Computed values

DFT-r2SCAN predicts that BaRu3Ge6 (Cmcm) has a formation energy of -0.3 eV/atom.